Computed values

Formula, System, Theory, Remark, Binding energy (positive if bound) relative to 2 separate atoms of interstitial H 6.5 Å into the amorphous Al2O3 (Fermi level at the CBM of monolayer MoS2) [eV]
O vacancy with 2 H atoms added near the interface between amorphous Al₂O₃ and monolayer MoS₂, 1.5 Å into the a-Al₂O₃ from interface 1, r2SCAN+rVV10, one site in one model; includes a wider rearrangement of the stack; a lower structure may be missing; not checked against measurements, 0.36